First-principles data

DFT-PBE run on Li2Al2SiGe3O12 [P1, No. 1], +1.6% uniaxial strain parallel to [100] finished: longest distance from Ge to its first shell of neighbours = 1.794 Å, mean transverse strain = -0.465 %
mBJ run on PbZn2SeTe2 [Imm2] (remark: doubtful) finished: mean electron effective mass = 0.37 electron masses